Compound	Space group	Method	Result
orthorhombic perovskite BiInO₃	Pna2₁, orthorhombic	DFT-HSE06	calculated least direct gap 4.31 eV
Ca₅Si₂N₆	C2/c, monoclinic	DFT-HSE06	calculated least direct gap 3.54 eV
cubic spinel CdIn₂O₄	-	DFT-HSE06	calculated least direct gap 2.65 eV
RbSrI₃	Cmcm, orthorhombic	DFT-HSE06	calculated least direct gap 4.92 eV; calculated band gap with spin-orbit coupling 4.49 eV